First-principles data

formula & space group & case & theory & remark & result \\
\hline
TiSn₃S₆Te₂ & P3m1, trigonal & - & rVV10 & without LO-TO splitting & highest Γ-point phonon frequency 322 cm⁻¹ \\
GaAlNP & Cc & - & TM & - & E_f -0.59 eV/atom \\
Mo₂CuRh & Pmm2, orthorhombic & - & PBEsol & - & DOS near EF (about ±0.2 eV) 0.723 states/eV per atom; Fermi velocity averaged over the Fermi surface 3.890 10⁵ m/s; Hill-averaged shear modulus GH 92.51 GPa; E_VRH 248.4 GPa; Drude ħω_p (rms average over x, y and z) 5.269 eV; directionally averaged resistivity–mean free path product 8.534 10⁻¹⁶ Ω m² \\
ordered Ta₀.₅Nb₀.₅Au & P4/mmm, tetragonal & - & r²SCAN & - & resistivity ρ at 300 K 14.0 μΩ cm \\
MgHfIr2 & Fm-3m & on the lattice of MgTiIr2 & LDA & - & theoretical energy band gap 0.00 eV \\
YMoN₃ & Ama2, orthorhombic & - & r²SCAN & - & lowest Γ-point phonon frequency excluding acoustic modes (imaginary reported as negative) 78.91 cm⁻¹; mean electronic dielectric constant ε∞ 7.572; isotropically averaged refractive index n(λ → ∞) 2.752 \\
KAuO2 & Cmcm & +1.5% biaxial strain in the (001) plane, other dimensions held & r²SCAN & - & static dielectric constant κ 6.2 \\
ZrPt₂Cu & I4/mmm, tetragonal & - & PBEsol & - & single-crystal elastic constant C13 174.0 GPa; single-crystal elastic constant C33 320.8 GPa; single-crystal elastic constant C44 97.89 GPa; Drude ħω_p (rms average over x, y and z) 4.842 eV; in-plane Drude plasma frequency 4.372 eV; intraband plasma energy for polarisation parallel to the c axis 5.667 eV \\